Simulation summary

[rMS-RPBEl] Hf2PdAs4 [P-4m2]: electronic density of states near the Fermi level (within about 0.2 eV) = 0.336 states/eV per atom
[PBEsol+U] Ba2TiSnO6 [P4/mmm], +5.4% shear strain between [001] and [110] (remark: doubtful): hole effective mass mh* harmonically averaged over directions = 1.103 m_e
[BLYP] Ti8Ru3Pd [P4/mmm, #123] (remark: doubtful: it includes the strain energy of another functional's geometry): formation enthalpy = -0.49 eV/atom
[MACE-MPA-0 (machine-learned potential)] YOs2Ge2 [I4/mmm, #139]: bulk elastic modulus = 149 GPa
[r2SCAN meta-GGA] Nb4MoGa [P4/mcc, #124]: formation enthalpy = 0.06 eV/atom
[revTPSS] anti-CdI2-type Ti2O [P-3m1, #164], +6.75% [0001]/[1-100] shear strain: electronic density of states near the Fermi level (within about 0.2 eV) = 0.376 states/eV per atom, average Fermi velocity = 3.768 10⁵ m/s
[N12] Zr2IrRu3 [R-3m, #166], in the unit cell of Zr2IrCo3: electronic density of states near the Fermi level (within about 0.2 eV) = 0.970 states/eV per atom
[GGA-PBEsol] Au8Ag [I4/mmm], +1% uniaxial strain along [110] (remark: doubtful: the k-mesh, or the interpolation on it, may be too coarse): total energy per atom referenced to zero strain = 0.858 meV/atom, axial stress under uniaxial loading (tensile positive) = 1.596 GPa